Simulation summary

When TiSi (space group No. 62) (stoichiometric crystal) is calculated with PBEsol + transition-state theory with r2SCAN vibrations (remark: the same calculation in r2SCAN missed its lab check on diffusion in compounds; leaves out a mechanism that could be faster; a lower path may exist), the local Arrhenius slope −kB ∂ln D/∂(1/T) at 300 °C for net-transport, non-tracer D of Ti along c is 5.86 eV, the base-10 logarithm of the net-transport diffusion coefficient of titanium along [001], as distinct from its tracer value, in cm²/s at 100 °C is -78.0, the base-10 logarithm of the net-transport diffusion coefficient of titanium along [001], as distinct from its tracer value, in cm²/s at 300 °C is -50.3 and the base-10 logarithm of the net-transport diffusion coefficient of titanium along [001], as distinct from its tracer value, in cm²/s at 400 °C is -42.7.
When TiSi₂ (space group No. 63) (0.2 at.% excess Si) is calculated with r2SCAN + transition-state theory with r2SCAN vibrations (remark: this method missed its lab check on diffusion in compounds; leaves out a mechanism that could be faster; a lower path may exist), the diffusion activation energy Q of Ti along [010] for net transport, not tracer diffusion, at 300 °C is 4.67 eV, the lg D of Ti parallel to b at 100 °C, mass-transport diffusivity rather than tracer diffusivity, D in cm² s⁻¹ is -62.2, the lg D of Ti parallel to b at 300 °C, mass-transport diffusivity rather than tracer diffusivity, D in cm² s⁻¹ is -40.2, the lg D of Ti parallel to b at 400 °C, mass-transport diffusivity rather than tracer diffusivity, D in cm² s⁻¹ is -34.1, the pre-exponential factor of the net-transport (non-tracer) diffusion coefficient of Ti along the b axis is 7 cm²/s and the activation volume ΔV* of the net-transport diffusion coefficient of Ti along b (not the tracer coefficient) is 1.41 atomic volumes.